{"formula": "a single Co adatom on Ta(110) with Pb in a quarter of its top layer", "xc": "r2SCAN+rVV10", "remark": "functionals disagree on its spin; the added element's arrangement is assumed", "closest Ta separation at the diffusion saddle point (lowest-barrier hop) [Å]": 2.36, "perpendicular height at the transition state for the most favourable hop, referenced to the clean surface's highest atom [Å]": 1.43, "q_Bader at the saddle point of the easiest hop [e]": -0.15, "abs(μ_spin) on the adatom (Hirshfeld, easiest-hop saddle) [Bohr magnetons]": 2.03}